DFT results

Y4Mg3Al (space group R-3m); DFT-r2SCAN; worst-axis ρ0λ 24.8 ×10⁻¹⁶ Ω m²
Ag1 Sn2 (space group I4/mmm); DFT-r2SCAN; worst-axis ρ0λ 14.4 ×10⁻¹⁶ Ω m²
Ni5 Si4 Y2 (space group Fmmm); DFT-r2SCAN; worst-axis ρ0λ 15.3 ×10⁻¹⁶ Ω m²
Ga1 Ru2 Sc2 (space group Immm); DFT-r2SCAN; worst-axis ρ0λ 18.1 ×10⁻¹⁶ Ω m²
ThGa2 (space group P6/mmm); DFT-r2SCAN; worst-axis ρ0λ 44.0 ×10⁻¹⁶ Ω m²
Ni1 Ru1 Sc4 (space group P4/mmm); DFT-r2SCAN; worst-axis ρ0λ 38.9 ×10⁻¹⁶ Ω m²
As12 Co3 Ni1 (space group R-3); DFT-r2SCAN; worst-axis ρ0λ 60.1 ×10⁻¹⁶ Ω m²; transport spin polarization 52 %
Al1 Fe2 La2 (space group P4/mbm); DFT-r2SCAN; worst-axis ρ0λ 19.4 ×10⁻¹⁶ Ω m²; transport spin polarization 23 %